Crystal; Space group; Case; Method; Remark; Energy of substitution [eV]
tetragonal ordered AlP0.5Sb0.5; No. 115; Si atom occupying a Sb lattice site (SiSb), 1 out of 8; r²SCAN+SOC; doubtful: it includes the strain energy of another functional's geometry; 1.28
monoclinic ordered Ga0.6Al0.4P; No. 8; Ge atom occupying a P lattice site (GeP) (site 4 of 5), 1 out of 15; r2SCAN meta-GGA; doubtful: it includes the strain energy of another functional's geometry; 2.49
In3P2As; P-3m1; Si substituting for P, 1 in 8; r2SCAN meta-GGA; -; 1.28
orthorhombic Ag3Pb3AuSb; No. 25; Bi atom occupying a Sb lattice site (BiSb), 1 out of 4; PET-OMAD-S (machine-learned potential); -; -0.05
ordered inverse spinel Zn2TiO4; -; Sb atom occupying a Ti lattice site (SbTi), 1 out of 4; DFT-LDA; doubtful: it includes the strain energy of another functional's geometry; 6.98
tetragonal TiNiSi2; No. 123; vanadium atom occupying a Ti lattice site, 1 out of 8; DFT (PBE); doubtful: it includes the strain energy of another functional's geometry; 0.68
trigonal ordered Ga0.375Al0.625P; No. 156; S atom occupying a P lattice site (SP) (next to 2 Al and 2 Ga), 1 out of 16; DFT-LDA; doubtful: it includes the strain energy of another functional's geometry; 0.02
rhombohedral ordered Hg0.5Zn0.5S0.5Te0.5; No. 160; Al atom occupying a Hg lattice site (AlHg), 1 out of 7; r2SCAN meta-GGA; doubtful; -1.22
Zn6S5Se; P3m1; Br substituting for S (site 5 of 5), 1 in 20; MACE-MPA-0 (machine-learned potential); -; 0.35
YNi2Si2; I4/mmm; Al substituting for Si, 1 in 10; PW91; doubtful: it includes the strain energy of another functional's geometry; 0.75
Hf3ZrC4; Pmmm; V substituting for Zr, 1 in 4; PET-MAD-S 1.6 (machine-learned potential); -; 1.57
face-centered cubic Ru; -; Au at a substitutional site (AuRu), 1 out of 27; r2SCAN meta-GGA; -; 0.59